formula & symmetry & case & method & remark & result & expt. \\
\hline
CoHf$_2$ & I4/mcm & - & DFT-LDA & - & E$_f$ -0.37 eV per atom & - \\
MgNb$_2$Si$_2$ & P4/mbm & - & hybrid DFT (HSE06) & without LO-TO splitting & ω$_{max}$(Γ) 457 cm^-1 & - \\
cubic perovskite Br$_3$CsGe & - & - & hybrid DFT (HSE06) & - & E$_f$ -1.21 eV per atom & - \\
CHf$_2$Zr$_2$ & P4/mmm & - & DFT (PBEsol) & - & E$_f$ -0.28 eV per atom & - \\
Hf$_2$S$_2$SeTe & P3m1 & - & rev-vdW-DF2 & - & density of states N(E) averaged over approximately E$_F$ ± 0.2 eV 0.239 states/eV per atom & - \\
Ag2SbOF5 & Imm2 & - & DFT (PBEsol) & doubtful & mean electronic dielectric constant ε$_∞$ 2.625; isotropically averaged refractive index n(λ → ∞) 1.620 & - \\
I$_6$NbO$_2$Ta & Cm & - & MACE-MPA-0+D3(BJ) (machine-learned potential) & doubtful: the cell and its end members may not have kept one structure & alloy formation enthalpy from the C2/m parent compounds NbOI$_3$ and TaOI$_3$ -2.532 meV atom⁻¹ & - \\
NbP & R3m & in the unit cell of ZrP & DFT (PBEsol) & - & basal-plane ρλ 10.53 10⁻¹⁶ Ω m²; ρλ along the c-axis 7.255 10⁻¹⁶ Ω m² & - \\
BiCa$_2$OSbSr$_2$ & I4mm & -1% [001] uniaxial strain & DFT (PBEsol) & without LO-TO splitting & ω$_{max}$(Γ) 290 cm^-1 & - \\
GeIr$_2$Se$_8$Sn & P$\bar{1}$ & - & rVV10 & - & E$_f$ -0.25 eV per atom & - \\
Mn$_2$Zr & I4/mmm & - & SCAN & - & density of states N(E) averaged over approximately E$_F$ ± 0.2 eV 1.052 states/eV per atom; Fermi velocity averaged over the Fermi surface 3.092 10⁵ m/s & - \\
As$_2$B$_3$BiGaSb & Cm & - & DFT (r2SCAN) & - & E$_f$ 0.40 eV per atom & - \\
Mg$_3$Pd$_3$Zn$_2$ & Immm & - & PET-MAD-S 1.6 (machine-learned potential) & - & compression modulus 89 GPa & - \\
YIn2BiSeS3 & Pm & - & r2SCAN+rVV10 & - & computed E$_g$^dir 0.912 eV & - \\
Se$_3$Te$_2$Zn$_5$ & Imm2 & - & DFT (r2SCAN) & - & m$_e$* 0.12 mₑ & - \\
YScInN3 & P3m1 & - & WC & - & computed E$_g$^dir 1.947 eV & - \\
Cu$_3$SrZn$_2$ & P6/mmm & - & optB88-vdW & - & E$_f$ -0.21 eV per atom & - \\
AuNbTiZr & Cmm2 & - & hybrid DFT (HSE06) & - & computed energy band gap 0.00 eV & - \\
SSbSc$_2$ & C2/m & - & DFT (r2SCAN) & - & computed energy band gap 0.00 eV & - \\
Ga$_2$MgSe$_4$ & R$\bar{3}$m & - & PET-OMAD-S+D3(BJ) (machine-learned potential) & - & lowest ω$_{opt}$(Γ) (< 0 if imaginary) 37.05 cm^-1 & - \\
Cs$_2$MgPbSSe$_3$ & Cm & - & SevenNet-l3i5 (machine-learned potential) & - & highest phonon frequency at q = 0 for the cell used in the calculation 290.8 cm^-1; alloy formation enthalpy from the I$\bar{4}$2m parent compounds Cs$_2$MgPbSe$_4$ and Cs$_2$MgPbS$_4$ 1.143 meV atom⁻¹ & - \\
Ag$_3$Au & P$\bar{6}$m2 & - & rSCAN & - & mean atomic volume 17.5 Å³/atom & - \\
Ca4Sn3As5 & Cm & - & rev-vdW-DF2 & doubtful: it includes the strain energy of another functional's geometry & alloy formation enthalpy from the Cmcm parent compounds CaSn$_2$ and CaAs$_2$ 11.71 meV atom⁻¹ & - \\
CaFe$_4$MgO$_6$ & C2/m & - & hybrid DFT (HSE06) & doubtful & computed energy band gap 2.46 eV & - \\
AuLiO$_2$Te$_2$Y$_2$ & P$\bar{4}$m2 & in the unit cell of LiLa$_2$AuO$_2$Te$_2$ & DFT-LDA & - & computed energy band gap 0.92 eV & - \\
zinc-blende ZnS & F-43m & - & hybrid DFT (HSE06) & - & computed energy band gap 3.39 eV & band gap 3.7 eV (zincblende, 300 K) \\
Ga$_5$InP$_6$ & Pmm2 & - & GFN1-xTB (tight binding) & - & compression modulus 71 GPa & - \\
Ca$_2$O$_3$Zn & P$\bar{3}$m1 & - & GW (G0W0 from r2SCAN) & - & computed E$_g$^dir 5.186 eV & - \\
ScSbNi2O6 & R3 & -1% biaxial strain in the (11-20) plane & hybrid DFT (HSE06) & not the ground state & computed energy band gap 4.25 eV & - \\
Ba$_2$Cu & C2/m & - & DFT (r2SCAN) & - & density of states N(E) averaged over approximately E$_F$ ± 0.4 eV 0.922 states/eV per atom & - \\
CaK$_2$S$_4$Ti & P2/m & - & r2SCAN+D3(BJ)-ATM & - & E$_f$ -1.80 eV per atom & - \\
InKO$_2$ & P6$_3$/mmc & (11$\bar{2}$0) biaxial strain, ε = +1% & hybrid DFT (HSE06) & without LO-TO splitting & ω$_{max}$(Γ) 517 cm^-1 & - \\